Calculated properties

* GaAl₃Sb₃As (Pmm2): r²SCAN E_f -0.31 eV per atom